| Compound | Space group | Theory | Result |
|---|---|---|---|
| La2ZnPdO6 | R-3, rhombohedral | DFT (r2SCAN) | first-neighbor distance r(Pd–O) 2.00 Å; first-neighbor distance r(Zn–O) 2.05 Å; first-neighbor distance r(La–O) 2.39 Å |
| La8Cu2In | C2/m, monoclinic | DFT (r2SCAN) | ρλ product along the least favorable axis 39.5 ×10⁻¹⁶ Ω m² |
| Rb2LaInBr6 | P2_1/c, monoclinic | r²SCAN+rVV10 | mean atomic volume 38 Å^3/atom |
| RaV2(P2O7)2 | P-1, triclinic | r²SCAN+U | ⟨V_Bader⟩(Ra) 29.0 Å³; ⟨V_Bader⟩(V) 7.9 Å³; ⟨V_Bader⟩(P) 2.8 Å³; ⟨V_Bader⟩(O) 15.5 Å³ |
| ordered Ba0.25Sr0.25Ca0.5Au | R-3m, rhombohedral | DFT (r2SCAN) | unscreened Drude ħω_p 3.82 eV; lowest bare plasma energy over all polarisations 3.17 eV; energy of the lowest-lying plasmon 10.46 eV; −Re(ε)/Im(ε) at a wavelength of 633 nm 0.97; absorptance averaged over the solar spectrum in the opaque limit 40 %; daylight transmittance of a 10 nm film 61 % |
| Ta4Ni5Sn5 | I-4, tetragonal | r²SCAN+SOC | SOC-corrected r2SCAN band gap 0.62 eV |
| La2Pd | Pnma, orthorhombic | DFT (r2SCAN) | La 5d orbital occupancy per atom 2.2; centroid of the occupied La 5d PDOS (E_F = 0) -1.49 eV; La 4f orbital occupancy per atom 0.1; centroid of the occupied La 4f PDOS (E_F = 0) -1.69 eV; Pd 4d orbital occupancy per atom 9.1; centroid of the occupied Pd 4d PDOS (E_F = 0) -3.41 eV |
| Sr3InGe3 | C2/m, monoclinic | DFT (r2SCAN) | density of electronic states at ε_F 0.18 per eV per atom |